an extra Li atom in amorphous Ta36Si14N50, relaxed from the largest voids, mean over sites; r2SCAN (remark: a learned potential made the glass); net atomic charge of Li from Bader analysis, saddle point of the easiest hop 0.85 e; V_Bader(Li) at the lowest-barrier saddle point 2.8 Å³; magnetic moment on Li at the transition state for the lowest-energy-barrier hop 0.0 μB; closest-atom distance from Li at the transition state of the lowest-barrier diffusion hop 1.83 Å
wurtzite gallium(III) nitride, interstitial nickel atom, charge state +2, 2 unpaired electrons, free-carrier scattering neglected, defect concentration 1 × 10²⁰ cm⁻³, T = 300 K, RTA; r2SCAN + T-matrix and Boltzmann transport (remark: this method missed its lab check on dopants that give free carriers; the defect's scattering is probably a little low; leaves out scattering by the defect's spin or reorientation); frequency up to which the spectral thermal conductivity integrates to 50% of κ_lat 2.0 THz; cutoff phonon mean free path for 50% accumulation of κ_lat 1000 nm
α-cristobalite SiO2(101) surface with 4.9 single silanols/nm², etch step (*NH)(*O)2SiF + HF(g) + HF(g) → (*NH)(*O)SiF2 + *OH + HF(g) (HF breaking the Si-O back bond, with a second HF as the proton's relay; NH in place of one of the site's O neighbours), lateral cell size: 1.63 nm²; HSE06-D3(BJ)//r2SCAN+rVV10 (remark: not checked against measurements); co-adsorption energy of the two reactant molecules (negative if bound) -1.20 eV; relative energy of the separated products (separated reactants = 0) 0.23 eV; ΔE_r for the most favorable site identified (isolated reactants → isolated products) -0.28 eV; energy of reaction from infinitely separated reactants to surface-bound products prior to desorption -0.24 eV
a-HfO2 with 6.7 F/nm², reaction Hf* + 4 F* + 2 C2H6(g) → Hf vacancy + HfF2(C2H5)2(g) + 2 HF(g) at a top Hf atom (originally bonded to 5 F and 1 O), in-plane supercell area: 1.19 nm2; rev-vdW-DF2//r2SCAN+rVV10 (remark: r2SCAN+rVV10 missed its lab check on which materials etch; one patch of a glass that a learned potential made; the surface is metastable, as it has a lower form); overall reaction energy per atom removed 8.12 eV
zincblende gallium(III) phosphide, gallium–phosphorus divacancy, charge -1, spin 1/2, about Cs symmetry, nucleus: Ga with 4 P at 2.36 to 2.38 Å, 3.71 Å from the atom with the most spin, mean of 2 alike; r2SCAN on HSE06 geometries (remark: this charge is never the stable one; the isotropic part lacks core polarization; in a test radical the isotropic part was over 25% off the all-electron value); isotropic hyperfine parameter a(⁶⁹Ga) 28.5 MHz; dipolar hyperfine coupling T(⁶⁹Ga) (A∥ = A_iso + 2T) 2.26 MHz
bare Mo(110) surface relative to amorphous SiO2 with 4.1 OH nm⁻², initial uptake of trimethylindium with no inhibitor, precursor pressure of 10 Pa; transition-state theory on optB88-vdW//r2SCAN+rVV10 (no better than guessing on published processes) (remark: r2SCAN+rVV10 missed its lab check on sticking probabilities; first steps on ideal surfaces, not a film's selectivity; one patch of a glass that a learned potential made; the slab has a lower form; this approach missed its lab check on selectivity; uptake on Mo(110) may be too high); log10[uptake rate on Mo(110) / uptake rate on SiO2] at 150 °C 0.0; log10[uptake rate on Mo(110) / uptake rate on SiO2] at 250 °C 0.0; log10[uptake rate on Mo(110) / uptake rate on SiO2] at 350 °C 0.2
CH3Cl* dissociation into CH3* and Cl* on the Si-terminated C49-TiSi2(021) surface (a < c < b); harmonic transition-state theory on optB88-vdW//rev-vdW-DF2 (remark: the same calculation in rev-vdW-DF2 missed its lab check on barriers); lg(k_fwd/s⁻¹) at 200 °C 8.3; lg(k_fwd/s⁻¹) at 300 °C 9.0; lg(k_fwd/s⁻¹) at 400 °C 9.5; log10 of the reverse rate constant in s⁻¹ at 300 °C, per site at unit coverages -8.8; log10 of the reactive sticking probability at 300 °C -2.6
non-crystalline InGaZnO4, Ga atom (with a share of the trapped electrons; neighbours O at 1.86, 1.87 and 1.99 Å; nearest metal Zn at 2.34 Å; 3.66 Å from the defect) at interstitial H (charge -1; as a hydroxyl; nearest metals Zn at 2.4 Å, Zn at 2.5 Å, Zn at 2.6 Å, In at 2.6 Å and Ga at 2.8 Å); LAK on r2SCAN geometries (remark: such values missed their lab check; a learned potential made the glass; it may ionize in a larger cell; metals trap two of the electrons, and in HSE06 such forms are almost never as stable as charge +1); ⁷¹Ga quadrupole coupling C_Q (eQV_zz/h) 27.0 MHz; quadrupolar asymmetry parameter η_Q 0.48
gaseous Ni(CO)4; PBE0-D3(BJ); molecular dipole moment 0.00 D; HOMO energy level -7.74 eV; theoretical HOMO-LUMO gap 6.72 eV; zero-point energy 84.7 kJ mol⁻¹; absolute entropy at 298 K and standard pressure 394 J/(mol K)
Si(001)-(2×1) surface terminated with hydrogen except at the reaction site, loss peak (mostly the symmetric Ge-H stretch of GeH3 bonded to Ge) in the infrared difference spectrum (after less before, reacting groups only, field normal to the surface, 20 cm-1 line width) of the step GeH3* → GeH* + H2(g) (at the two atoms of one dimer (Ge-GeH3 and Ge-H)), slab model with a cell area of 2.4 nm²; r2SCAN+rVV10 (remark: not checked against measurements; this method's intensities are noisy on Si and Ge, and weak ones by twofold or more; the product may have lower forms); per-cell reduction in infrared intensity I_IR, from peak height as a single-line equivalent 40 km/mol
CHF3/fluorinated α-Al2O3(0001) (15.3 bridging F nm⁻²), molecularly adsorbed at 0.73 per nm²; ωB97M-V//r2SCAN+rVV10 (remark: not checked against measurements); electronic adsorption energy ΔE_ads, exothermic negative -0.21 eV
a-Si3N4 with 4.3 NH2 sites and 4.3 NH sites per nm² of surface, Mo atom (in F5Mo; bonded to 5 F, and to N of the surface) of reacted MoF6 (split into F5Mo (on N) and F (on Si)), adsorption density 0.86 nm⁻²; r2SCAN+rVV10 (remark: one small patch, and a learned potential made the glass; the surface is metastable, as it has a lower form; other products may be lower); smallest bonded Mo–F distance 1.85 Å; largest bonded Mo–F distance 1.93 Å; Mo–N bond length to the surface 1.77 Å; vertical position with respect to the top non-H surface atom prior to adsorption 0.5 Å
HCO adsorbed on Ni/Si-terminated NiSi(010) (axes b < a < c); rev-vdW-DF2; smallest bond length between C of the adsorbate and Si of the surface 1.86 Å; smallest bond length between C of the adsorbate and Ni of the surface 2.11 Å; smallest bond length between O of the adsorbate and Si of the surface 1.69 Å; C–H bond length in the adsorbate 1.10 Å; C–O bond length in the adsorbate 1.38 Å
H-terminated Si(001)-(2×1) except at the reaction site, reaction Si3H8(g) → Si2H5* + SiH3* (dissociative adsorption; Si2H5 goes to the Si atom and SiH3 to the Ge atom) at neighbouring atoms of two dimers in one row (bare Si and bare Ge), 2.36 nm² simulation cell; transition-state theory on rev-vdW-DF2//r2SCAN+rVV10 (remark: r2SCAN+rVV10 missed its lab check on barriers; a lower path may exist); common logarithm of the barrier-crossing frequency per free site, in s⁻¹, from the gas at 1 Torr and 400 °C 3.4; common logarithm of the barrier-crossing frequency per free site, in s⁻¹, from the gas at 1 Torr and 600 °C 2.8; common logarithm of the barrier-crossing frequency per free site, in s⁻¹, from the gas at 1 Torr and 800 °C 2.4; common logarithm of the barrier-crossing frequency per free site, in s⁻¹, from the gas at 1 Torr and 1000 °C 2.2; log10 k (s⁻¹) for barrier crossing from the adsorbed state, 400 °C 9.5; log10 k (s⁻¹) for barrier crossing from the adsorbed state, 600 °C 10.1
reaction NiCp(NO)* → Ni(Cp)* + NO* on Ni-terminated δ-Ni2Si(100) (axes b < a < c); optB88-vdW//rev-vdW-DF2 (remark: the same calculation in rev-vdW-DF2 missed its lab check); forward barrier E_a,fwd, referenced to the adsorbed reactant 0.60 eV; E_TS relative to the gas-phase reactant -2.27 eV
Ir(cod)Cp adsorbed on Ir(111), cod: 1,5-cyclooctadiene; detailed balance with unit sticking on rev-vdW-DF2 (remark: this method missed its lab check on binding energies); log10 k_des(200 °C) in s⁻¹ 4.9; log10 k_des(300 °C) in s⁻¹ 7.2; log10 k_des(400 °C) in s⁻¹ 8.8